Calculated properties

Crystal & Symmetry & Case & experiment & Method & Result \\
\hline
Ti$_{4}$NbC$_{3}$N$_{2}$ & R$\bar{3}$m & - & - & phonons alone in r²SCAN, at 300 K & r2SCAN electron mean free path at 300 K, including any spin-orbit correction 6.6 nm; phonon contribution to the electrical resistivity at 300 K at the r2SCAN level, with any spin-orbit coupling (SOC) correction included 19.05 μΩ cm \\
Th$_{2}$CI$_{3}$ & Ibam & (110) face & - & r2SCAN & surface energy per unit area 0.10 J/m2 \\
4H-zinc sulphide & - & - & - & a thermal average over PBEsol's bands (fitted to HSE06's) & conduction-band conductivity mass m*$_{σ}$ based on HSE06 band energies 0.211 m₀ \\
Sc$_{2}$BiTe & P6$_{3}$/mmc & - & - & r²SCAN+rVV10 & G 39 GPa; elastic modulus 99 GPa \\
TlHfTe2 & R-3m & - & - & r2SCAN & formation enthalpy -0.68 eV per atom \\
fcc titanium & - & - & Ti (α, hexagonal close-packed, P63/mmc): density = 4.51 g/cm³ (298 K) & r2SCAN & crystallographic density D$_{x}$ 4.51 g/cm3; formation energy with respect to competing phases 86 meV/atom; DOS at E$_{F}$ 1.38 per eV per atom \\
Be$_{2}$Ge$_{2}$Sb$_{3}$P & C2 & - & - & r2SCAN & formation enthalpy -0.05 eV per atom \\
BaSrMo$_{2}$O$_{6}$ & P4/mmm & - & - & r2SCAN & magnetic moment per atom 0.00 μB/atom \\